Calculated properties

crystal	case	functional	remark	principal component of A(⁶⁷Zn) with the smallest absolute value [MHz]	intermediate-magnitude principal value of the ⁶⁷Zn hyperfine tensor [MHz]	principal component of A(⁶⁷Zn) with the largest absolute value [MHz]
wurtzite zinc oxide	defect pair of substitutional Li on the Zn site and substitutional Na on the Zn site, charge -1, spin 1/2, about C1 symmetry, nucleus: Zn with 4 O at 1.95 to 1.99 Å, 4.7 Å from the atom with the most spin	hybrid DFT (HSE06)	the isotropic part lacks core polarization	-0.61	-2.78	-3.07